First-principles data

compound  space group  system  theory  remark  Zr-91 spin-dipolar hyperfine constant A_dip (A∥ = A_iso + 2A_dip) [MHz]
HfZrO4  Pc  La on Zr's site, polar orthorhombic phase, Hf and Zr in alternate (001) planes, charge +1, spin 1, about C1 symmetry, nucleus: Zr with 7 O at 2.02 to 2.28 Å, 7.23 Å from the atom with the most spin  DD-PBE0 on HSE06 geometries  a lower, rearranged state exists; the defect's images may have set the spin's place; the isotropic part lacks core polarization  -0.42